* ReIr3 (P6_3/mmc, No. 194): HSE06 (remark: doubtful) density of states N(E) averaged over approximately E_F ± 0.2 eV 0.548 states/eV per atom
* Pd7PbP2 (I4/mmm): rSCAN (remark: doubtful) density of states N(E) averaged over approximately E_F ± 0.2 eV 0.405 states/eV per atom
* VTa2NiSi4 (Pmm2), at 3 GPa: HSE06 density of states N(E) averaged over approximately E_F ± 0.2 eV 0.258 states/eV per atom
* YPt2Ge2 (P4/nmm, No. 129), at 6 GPa: r2SCAN-L density of states N(E) averaged over approximately E_F ± 0.2 eV 0.505 states/eV per atom
* CrRh (Pmma, No. 51), +3.6% shear strain between [010] and [001]: r2SCAN density of states N(E) averaged over approximately E_F ± 0.2 eV 1.024 states/eV per atom, Fermi-surface average of v_F 3.489 10⁵ m/s, strain energy per atom 5.515 meV per atom, shear stress τ 3.880 GPa
* Fe4CoNi2 (Fmm2, No. 42), +1% biaxial strain in the (001) plane: PBEsol density of states N(E) averaged over approximately E_F ± 0.2 eV 0.959 states/eV per atom, DOS spin polarization near E_F -27.71 %, largest on-site spin moment 2.646 μB, strain energy per atom 2.199 meV per atom, direction-averaged in-plane stress σ_ip (positive for tension) 3.446 GPa
* CoNi2Ga (P4/mmm, No. 123): HSE06 density of states N(E) averaged over approximately E_F ± 0.2 eV 0.379 states/eV per atom, DOS spin polarization near E_F -29.33 %, largest on-site spin moment 1.927 μB
* Au6Si (R-3m): PBEsol density of states N(E) averaged over approximately E_F ± 0.2 eV 0.289 states/eV per atom
* Sr4AuZn3 (Pmm2, No. 25): SCAN+rVV10 density of states N(E) averaged over approximately E_F ± 0.2 eV 0.745 states/eV per atom
* ordered Sn0.5Ge2.5Pb (Pmm2, No. 25), -2.25% uniaxial strain along [001]: MS1 density of states N(E) averaged over approximately E_F ± 0.2 eV 0.128 states/eV per atom
* MgCoAu2B (P4/mmm, No. 123), on the lattice of MgCoCu2B: BEEF-vdW density of states N(E) averaged over approximately E_F ± 0.2 eV 0.523 states/eV per atom, DOS spin polarization near E_F -38.97 %, largest on-site spin moment 0.737 μB
* Os2CoGe (F-43m, No. 216): TASK density of states N(E) averaged over approximately E_F ± 0.2 eV 0.642 states/eV per atom, Fermi-surface average of v_F 4.041 10⁵ m/s, DOS spin polarization near E_F 16.68 %, largest on-site spin moment 1.901 μB
* WP2 (Cmc2_1, No. 36): LAK density of states N(E) averaged over approximately E_F ± 0.2 eV 0.165 states/eV per atom
* Sc2FeVO6 (R3), -0.8% biaxial strain in the (0001) plane: rMS-RPBEl density of states N(E) averaged over approximately E_F ± 0.2 eV 1.006 states/eV per atom, DOS spin polarization near E_F 15.31 %, largest on-site spin moment 3.810 μB
* Sr2RuCuZn6 (C2/m, No. 12), +3% biaxial strain in the (001) plane: PBEsol density of states N(E) averaged over approximately E_F ± 0.2 eV 0.494 states/eV per atom, strain energy per atom 8.068 meV per atom, direction-averaged in-plane stress σ_ip (positive for tension) 2.020 GPa
* CdZr3S (Cmcm, No. 63): HSE06 density of states N(E) averaged over approximately E_F ± 0.2 eV 0.634 states/eV per atom